When a neutral Al-on-Cu antisite in Cu3Al [P63/mmc] (24-atom cell, Al-rich) is calculated with HSE06 (remark: doubtful: it includes the strain energy of another functional's geometry), the formation enthalpy is -0.3 eV.
We ran MACE-MPA-0 (machine-learned potential) on a neutral Pt-site vacancy (V_Pt) (5-fold site) in Ca-Pt-Pd-Al compound Ca2Pt3PdAl4 [P-4m2] (30-atom supercell, elemental reference states) and found that its formation enthalpy is 3.3 eV.
When a neutral As-on-Ga antisite defect (As_Ga) (site 3 of 4) in ordered GaP0.875As0.125 [R3] (32-atom supercell, elemental reference states) is calculated with PET-OMat-S+D3(BJ) (machine-learned potential), the formation enthalpy is 1.4 eV.
When a neutral Te-on-Ge antisite defect (Te_Ge) (site 2 of 3) in Ge3Sb2Se2Te4 [Cm] (33-atom supercell, elemental reference states) is calculated with r2SCAN+rVV10, the formation enthalpy is 0.7 eV.
We ran r²SCAN on a neutral Bi-site vacancy (V_Bi) in Na2BiSbTe4 [P2/m] (32-atom supercell, elemental reference states) and found that its formation enthalpy is 3.1 eV.
We ran BEEF-vdW on a neutral Sb-site vacancy (V_Sb) (site 1 of 4) in CdIn4Sb4Se [Cm] (30-atom supercell, elemental reference states) (remark: doubtful: it includes the strain energy of another functional's geometry) and found that its formation enthalpy is 1.1 eV.
When neutral interstitial Te (Te_i) in Sn4S6SeTe [R3m] (24-atom supercell, elemental reference states) is calculated with r2SCAN+D3(BJ) (remark: doubtful), the formation enthalpy is 1.9 eV.
When neutral interstitial K (K_i) in α-potassium lutetium tungstate (24-atom supercell, elemental reference states) is calculated with SOGGA (remark: doubtful: it includes the strain energy of another functional's geometry), the formation enthalpy is 2.1 eV.
We ran PET-MAD-S 1.6 (machine-learned potential) on a neutral Al-on-Sn antisite defect (Al_Sn) (4-fold site) in La-Ir-Al-Sn compound La2Ir4AlSn3 [P-4m2] (30-atom supercell, elemental reference states) and found that its formation enthalpy is -0.8 eV.
When a neutral O interstitial defect (O_i) in Mn-Pt-Ni compound Mn5PtNi6 [Pmmm] (24-atom supercell, elemental reference states) is calculated with r²SCAN (remark: doubtful: it relaxed to a cell whose proportions differ from the given one's by over 8%), the formation enthalpy is -0.7 eV.
When a neutral H interstitial defect (H_i) in ordered Mg0.5Hg0.5Te [P-4m2] (32-atom supercell, elemental reference states) is calculated with HSE06 (remark: doubtful: it includes the strain energy of another functional's geometry), the formation enthalpy is 1.5 eV.
We ran HSE06 on a neutral Cd-on-Sn antisite defect (Cd_Sn) (site 2 of 3) in cadmium tin oxide CdSn3O4 [P2_1/m] (32-atom supercell, elemental reference states) (remark: doubtful: it includes the strain energy of another functional's geometry) and found that its formation enthalpy is 1.8 eV.
We ran r²SCAN on a neutral Li interstitial defect (Li_i) in sodium thallium cadmium telluride NaTlCdTe2 [C2/m] (30-atom supercell, elemental reference states) (remark: doubtful) and found that its formation enthalpy is 0.0 eV.
When a neutral Hg vacancy (next to 4 Te) in Cd3Hg3SeTe5 [P1] (24-atom cell, from the pure elements) is calculated with PBEsol+D3, the formation enthalpy is 1.5 eV.
When a neutral O-site vacancy (V_O) in lanthanum tantalum oxide LaTa4O12 [Im-3m] (34-atom supercell, elemental reference states) is calculated with r2SCAN+D3(BJ)-ATM, the formation enthalpy is 0.4 eV.
We ran MACE-MPA-0 (machine-learned potential) on a neutral Cu-on-Ga antisite defect (Cu_Ga) in Hf-Cu-Ga-Al compound HfCuGaAl [Pmmm] (32-atom supercell, elemental reference states) and found that its formation enthalpy is 0.6 eV.
We ran r2SCAN+D3(BJ)+SOC on a neutral Y vacancy in YAuSi [P31m] (27-atom cell, from the pure elements) (remark: doubtful: it includes the strain energy of another functional's geometry) and found that its formation enthalpy is 4.3 eV.
We ran PBEsol on a neutral Al-site vacancy (V_Al) in Ti-Pd-Zn-Al compound TiPdZnAl [F-43m] (32-atom supercell, elemental reference states) and found that its formation enthalpy is 1.3 eV.
When a neutral As-site vacancy (V_As) in ordered GaP0.5As0.5 [P-4m2] (32-atom supercell, elemental reference states) is calculated with PET-OMat-S (machine-learned potential), the formation enthalpy is 2.9 eV.
When a neutral S-site vacancy (V_S) in ZrPS [C2/m] (30-atom supercell, elemental reference states) is calculated with SOGGA (remark: doubtful: it includes the strain energy of another functional's geometry), the formation enthalpy is 2.9 eV.
When a neutral Al-site vacancy (V_Al) in Y-Al compound YAl [Pm-3m] (aluminum-rich, 32 atoms/cell) is calculated with vdW-DF-cx (remark: doubtful: it includes the strain energy of another functional's geometry), the formation enthalpy is 1.4 eV.
We ran MACE-MPA-0 (machine-learned potential) on a neutral P-site vacancy (V_P) (site 6 of 6) in ordered Ga0.375Al0.625P [Amm2] (32-atom supercell, elemental reference states) and found that its formation enthalpy is 3.4 eV.
When a neutral Co-on-Ni antisite defect (Co_Ni) in Co-Pt-Ni-Al compound Co2PtNiAl4 [R-3m] (32-atom supercell, elemental reference states) is calculated with r2SCAN+rVV10 (remark: doubtful: it includes the strain energy of another functional's geometry), the formation enthalpy is 0.3 eV.
We ran PBEsol on a neutral P-on-In antisite (next to 1 P and 4 Sb) in In2PSb [P-1] (36-atom cell, from the pure elements) and found that its formation enthalpy is 0.4 eV.
When a neutral Se-on-Te antisite defect (Se_Te) in a sheet of In2SSeTe (35-atom supercell, elemental reference states) is calculated with PET-OMat-S (machine-learned potential), the formation enthalpy is -0.6 eV.
When a neutral Cd vacancy (site 2 of 8) in Cd8SSeTe6 [Cm] (32-atom cell, from the pure elements) is calculated with HSE06 (remark: doubtful: it includes the strain energy of another functional's geometry), the formation enthalpy is 3.8 eV.
When a neutral O-site vacancy (V_O) (site 1 of 3) in lanthanum dititanate [C2/m] (33-atom supercell, elemental reference states) is calculated with HSE06, the formation enthalpy is 6.0 eV.
When neutral interstitial P (P_i) in In7GaP4As4 [Pmm2] (32-atom supercell, elemental reference states) is calculated with PBEsol, the formation enthalpy is 2.5 eV.
We ran HSE06 on a neutral La-site vacancy (V_La) (14-fold site) in Mg-La-Ag compound Mg5La6Ag [Cmmm] (36-atom supercell, elemental reference states) (remark: doubtful: it includes the strain energy of another functional's geometry) and found that its formation enthalpy is 2.1 eV.
We ran PET-MAD-S 1.6 (machine-learned potential) on a neutral As-site vacancy (V_As) (next to 4 B) in InB5P3As3 [Cm] (36-atom supercell, elemental reference states) and found that its formation enthalpy is 4.3 eV.
When a neutral N-site vacancy (V_N) in calcium indium bismuth nitride Ca2InBiN [P4/mmm] (30-atom supercell, elemental reference states) is calculated with MACE-MPA-0 (machine-learned potential), the formation enthalpy is 0.5 eV.
We ran r2SCAN+D3(BJ)-ATM on a neutral C-site vacancy (v_C) (next to 2 Ta, 2 V and 2 W) in tantalum tungsten vanadium carbide Ta5W2VC8 [Cm] (48-atom supercell, elemental reference states) (remark: doubtful: it includes the strain energy of another functional's geometry) and found that its formation enthalpy is 0.1 eV.